r²SCAN+rVV10 gives Pb2AlCl7 in Pmn21, No. 31 a wavenumber of the strongest IR band of 496 cm⁻¹, an IR intensity of the strongest mode of 339 km/mol per formula unit, a total IR intensity per unit volume of 8.55 km/mol per Å³, a strongest IR peak intensity normalized to the sum of all IR intensities of 14 % and a highest Γ-point phonon frequency without LO–TO splitting of 512 cm⁻¹.

r2SCAN predicts that SrAc2S4 in I-42d, No. 122 has a wavenumber of the strongest IR band of 167 cm⁻¹, an IR intensity of the strongest mode of 1292 km/mol per formula unit, a total IR intensity per unit volume of 17.64 km/mol per Å³, a strongest IR peak intensity normalized to the sum of all IR intensities of 40 % and a highest Γ-point phonon frequency without LO–TO splitting of 275 cm⁻¹.

r2SCAN predicts that kesterite-type Cu2ZnGeS4 has a wavenumber of the strongest IR band of 359 cm⁻¹, an IR intensity of the strongest mode of 485 km/mol per formula unit, a total IR intensity per unit volume of 11.50 km/mol per Å³, a strongest IR peak intensity normalized to the sum of all IR intensities of 28 % and a highest Γ-point phonon frequency without LO–TO splitting of 367 cm⁻¹.

r²SCAN+rVV10 predicts that kesterite Cu2ZnSiSe4 has a wavenumber of the strongest IR band of 388 cm⁻¹, an IR intensity of the strongest mode of 696 km/mol per formula unit, a total IR intensity per unit volume of 8.94 km/mol per Å³, a strongest IR peak intensity normalized to the sum of all IR intensities of 47 % and a highest Γ-point phonon frequency without LO–TO splitting of 393 cm⁻¹.

r²SCAN+rVV10 predicts that Pb2GaCl7 in Pmn21, No. 31 has a wavenumber of the strongest IR band of 116 cm⁻¹, an IR intensity of the strongest mode of 290 km/mol per formula unit, a total IR intensity per unit volume of 7.12 km/mol per Å³, a strongest IR peak intensity normalized to the sum of all IR intensities of 14 % and a highest Γ-point phonon frequency without LO–TO splitting of 384 cm⁻¹.

r²SCAN+rVV10 gives V2Mo2O11 in P-1 a wavenumber of the strongest IR band of 170 cm⁻¹, an IR intensity of the strongest mode of 7407 km/mol per formula unit, a total IR intensity per unit volume of 169.53 km/mol per Å³, a strongest IR peak intensity normalized to the sum of all IR intensities of 22 % and a highest Γ-point phonon frequency without LO–TO splitting of 1011 cm⁻¹.

r²SCAN+rVV10 gives RbK3Pt2Te4 in Pmm2, No. 25 a wavenumber of the strongest IR band of 132 cm⁻¹, an IR intensity of the strongest mode of 110 km/mol per formula unit, a total IR intensity per unit volume of 1.81 km/mol per Å³, a strongest IR peak intensity normalized to the sum of all IR intensities of 19 % and a highest Γ-point phonon frequency without LO–TO splitting of 184 cm⁻¹.

PBEsol+U gives LiCo2O3 in C2/m a wavenumber of the strongest IR band of 488 cm⁻¹, an IR intensity of the strongest mode of 853 km/mol per formula unit, a total IR intensity per unit volume of 68.93 km/mol per Å³, a strongest IR peak intensity normalized to the sum of all IR intensities of 24 % and a highest Γ-point phonon frequency without LO–TO splitting of 569 cm⁻¹.

r2SCAN predicts that NaScS2 in Fd-3m, No. 227 has a wavenumber of the strongest IR band of 217 cm⁻¹, an IR intensity of the strongest mode of 1815 km/mol per formula unit, a total IR intensity per unit volume of 27.87 km/mol per Å³ and a highest Γ-point phonon frequency without LO–TO splitting of 330 cm⁻¹.